Zr₃S₅Te in P3m1, no. 156 (external pressure of 1.5 GPa) was studied in HSE06+D3(BJ), where its atomic volume equals 21.7 Å^3/atom.
Within PBEsol, tilasite (CaMgAsO₄F) is found to have a calculated E_gap of 4.21 eV.
CaAl₂Sb₂ in R-3m, no. 166 was studied in optB88-vdW, where its density of states within about 0.2 eV of the Fermi energy equals 0.032 states/eV per atom.
Within BEEF-vdW, Pb₂Hg₄Se₃S₃ in P1, no. 1 (remark: doubtful: it relaxed to a cell whose proportions differ from the given one's by over 8%) is found to have an atomic volume of 32.6 Å^3/atom.
TiTa2Ru in F-43m (at 9 GPa) was studied in PBEsol+DMFT, where its maximum long-time d-shell magnetic moment in the paramagnetic phase equals 0.093 μ_B, its largest instantaneous d-shell moment m_inst equals 1.588 μ_B and its quasiparticle mass enhancement equals 1.061.
Within PET-MAD-S 1.6 (machine-learned potential), Ti₂W₅ in R-3m, no. 166 is found to have a bulk modulus K of 205 GPa.
Within PBEsol, Y2Rh4AlGa3 in Amm2 is found to have a lowest optical-branch frequency at the BZ center (negative for an imaginary mode) of 63.77 cm-1.
inverse perovskite La₃InO (external pressure of 0.5 GPa) was studied in PBEsol, where its density of states within about 0.2 eV of the Fermi energy equals 0.617 states/eV per atom.
Within HISS+SOC, Na₂HfTeO₆ in R-3, no. 148 is found to have a calculated direct band gap of 6.356 eV.
Mg₂Cu₃Sb in P-3m1, no. 164 was studied in HISS+SOC, where its density of states within about 0.2 eV of the Fermi energy equals 0.218 states/eV per atom.
Within B3PW91, In₄AlAs₅ in I-4m2, no. 119 (lattice parameters set to In₄AlP₅ values) is found to have a calculated direct band gap of 1.696 eV.
InGaSe2I2 in Cm (+1.5% biaxial strain in the (010) plane) was studied in r2SCAN+D3(BJ), where its E_strain equals 1.290 meV per atom and its avg. in-plane stress (+ = tension) equals 0.386 GPa.